ordered Mg$_{0.5}$Zn$_{0.5}$O [Cm, no. 8], uniaxially strained by +1.5% along [100] by GLLB-SC -> electron effective mass 0.35 m₀
chalcopyrite LiInTe2 [I-42d] by PET-OMat-S (machine-learned potential) -> mean atomic volume 34.1 Å³ per atom
Fe$_4$GdSc [F$\bar{4}$3m, no. 216], 6 GPa by PBEsol (remark: not the ground state) -> unit cell dimension a 6.895 angstrom, ρ 8.625 g/cm3, ⟨d$_{NN}$⟩ 2.573 angstrom, shortest Fe–neighbor distance in the first coordination shell 2.430 angstrom, d$_{max}$ from Fe to its first coordination shell 2.445 angstrom, change in cell volume -3.907 %
SrSe [Fm-3m], +3.6% shear strain between [001] and [110] by PET-OMat-S (machine-learned potential) -> strain energy E$_s$ 2.663 meV atom⁻¹, shear stress component 0.752 GPa
Ba$_2$O$_6$PbSn [P4/mmm, no. 123] by PBEsol -> unit cell dimension a 4.201 angstrom, cell length c 8.411 angstrom, ρ 7.794 g/cm3, ⟨d$_{NN}$⟩ 2.248 angstrom, shortest Ba–neighbor distance in the first coordination shell 2.939 angstrom, d$_{max}$ from Ba to its first coordination shell 3.005 angstrom
F$_6$O$_4$PbZr$_3$ [Fm$\bar{3}$m, no. 225], 8 GPa by PET-OMAD-S (machine-learned potential) -> mean atomic volume 11.1 Å³ per atom
AlN$_3$Sc$_2$ [Immm, no. 71] by PBEsol -> E$_f$ -1.76 eV atom⁻¹
Mo2SeTe3, sheet, -0.5% uniaxial strain along a shortest lattice vector by PBE -> theoretical band-gap energy 1.15 eV